DFT results

Calculations on neutral antisite phosphorus on the gallium sublattice in monoclinic GaAl2PAs2 [Cm] (36-atom host supercell, chemical potentials taken from the elemental phases) with PBEsol yield an energy of formation of 2.40 eV.